Calculated properties

HSE run on a C vacancy near the interface of SiO2 on 4H-SiC(11-20), 3.8 Å into the 4H-SiC from interface 1, at a site bonded to 4 Si (remark: one site in one model; this method missed its lab check) finished: +2/+1 trap level above the valence band edge of 4H-SiC = 1.51 eV, +2/+1 defect level measured down from the conduction-band bottom of 4H-SiC = 1.63 eV, (+2/+1) charge transition level above the VBM of amorphous SiO2 = 3.90 eV, EC − Et (+2/+1, a-SiO2) = 3.57 eV, +1/0 trap level above the valence band edge of 4H-SiC = 1.66 eV, +1/0 defect level measured down from the conduction-band bottom of 4H-SiC = 1.48 eV
RPBE + dilute-defect thermodynamics with r2SCAN vibrations run on Al2Ca in Fd-3m, Al vacancy (V_{Al}) (remark: the same calculation in r2SCAN missed its lab check on diffusion in compounds) finished: log10 of the equilibrium defect concentration per lattice site at 400 °C in the stoichiometric crystal = -7.8, log10 of the equilibrium defect concentration per lattice site at 400 °C with 0.2 at.% excess Al = -9.7, log10 of the equilibrium defect concentration per lattice site at 400 °C with 0.2 at.% excess Ca = -5.4
HSE06 on r2SCAN geometries run on amorphous In-Ga-Zn oxide (In:Ga:Zn = 3:1:2), Zn atom (bonded to 4 O; 3.09 Å from the defect) at an O vacancy holding one H (charge +1; as H on metal; the missing O was bonded to 3 In; nearest metals In at 2.0 Å, In at 2.3 Å, In at 2.5 Å, Zn at 3.6 Å and In at 3.7 Å) (remark: such values missed their lab check; a learned potential made the glass; the sign means little, as η is near 1) finished: ⁶⁷Zn quadrupolar coupling constant C_Q = -23.0 MHz
rev-vdW-DF2//r2SCAN+rVV10 run on amorphous Si3N4 with 4.3 NH2 and 4.3 NH per nm², SiH4 adsorbed, 1.16 nm² cell (remark: not checked against measurements; one patch of a glass that a learned potential made; the slab has a lower form) finished: energy of molecular adsorption, with negative values meaning bound = -0.35 eV
PBEsol on HSE06 geometries run on Si (elemental silicon), Al–Ga complex (Al_{Si}–Ga_{Si}), charge -1, spin 1/2, about C3v symmetry, nucleus: Si with 3 Si at 2.34 to 2.36 Å and 1 Ga at 2.37 Å, 2.37 Å from the atom with the most spin, mean of 3 alike finished: Voronoi spin population of the atom = 0.030 electrons
r²SCAN run on Sn on In's site near the interface of amorphous Al2O3 on amorphous In3GaZn2O8, 0.0 Å into the amorphous Al2O3 from interface 1 (remark: one site in one model; shallow levels aren't counted) finished: only stable charge state within the gap of amorphous In3GaZn2O8 = 1 e
HSE06 ΔSCF on r2SCAN geometries run on 2H-tungsten(IV) selenide, selenium divacancy (V_{Se}–V_{Se}), 2H polytype, at the measured lattice, charge 0, atom: W with 4 Se at 2.53 to 2.54 Å and 2 W at 2.80 Å, 2.3 Å from the defect (remark: such values missed their lab check, which had only other elements) finished: W 4f core-level shift (CLS) referenced to the ideal bulk crystal = 0.01 eV
B2GP-PLYP-D3(BJ)//ωB97X-D3(BJ) run on polar dissociation of an isolated GaBr3(C2H4) molecule to GaBr2(C2H4)⁺ and Br⁻ by electron impact (remark: not checked against measurements) finished: 0 K thermochemical threshold energy = 7.20 eV